Calculated properties

When Rh$_3$MnGe$_2$ in P6$_3$/mmc, no. 194 is calculated with DFT-r2SCAN, the Ge 4p orbital occupancy per atom is 2.7 and the Ge 4p-band center vs. E$_F$ (occupied states) is -4.25 eV.
We ran DFT-r2SCAN on LaScIn2 in P4/mmm and found that its La 5d orbital occupancy per atom is 2.3, its La 5d-band center vs. E$_F$ (occupied states) is -1.75 eV, its La 4f orbital occupancy per atom is 0.1, its La 4f-band center vs. E$_F$ (occupied states) is -1.00 eV, its Sc 3d orbital occupancy per atom is 1.8 and its Sc 3d-band center vs. E$_F$ (occupied states) is -1.62 eV.
We ran DFT-r2SCAN on AgPt$_3$La$_2$As$_4$ in P-4m2, no. 115 and found that its Ag 4d orbital occupancy per atom is 9.6, its Ag 4d-band center vs. E$_F$ (occupied states) is -5.50 eV, its As 4s orbital occupancy per atom is 1.6, its As 4s-band center vs. E$_F$ (occupied states) is -11.79 eV, its As 4p orbital occupancy per atom is 3.6 and its As 4p-band center vs. E$_F$ (occupied states) is -4.33 eV.
When Rh$_4$YLaSi$_4$ in P4/mmm, no. 123 is calculated with DFT-r2SCAN, the Rh 4d orbital occupancy per atom is 8.3, the Rh 4d-band center vs. E$_F$ (occupied states) is -3.48 eV, the Si 3p orbital occupancy per atom is 2.8 and the Si 3p-band center vs. E$_F$ (occupied states) is -3.92 eV.